Calculated properties

VAlNAs (space group P3m1) by DFT (PBEsol) -> D_calc 4.446 g/cm³, ⟨dNN⟩ 2.045 angstrom, cell length a 3.502 angstrom, lattice constant c 5.868 angstrom, average distance from the V site to its 3 nearest neighbors 2.037 angstrom